Simulation summary

Ti5Os2 [R-3m]; DFT (r2SCAN); unscreened intraband plasma energy 3.47 eV; lowest bare plasma energy over all polarisations 3.03 eV; ħω of the lowest plasmon 11.53 eV; absorptance averaged over the solar spectrum in the opaque limit 45 %; visible light transmission (VLT) through a 10 nm film 14 %; hyperbolic spectral bandwidth Δ(ħω) 0.00 eV